Calculated properties

Q: What does HSE06+D3(BJ) give for Ta3TeS [Cmcm] (remark: doubtful: the reference from which the result counts may be unsound)?
A: The ΔE_mix vs. I4/mmm Ta3Te2 and I4/mmm Ta3S2 is 31.88 meV atom⁻¹.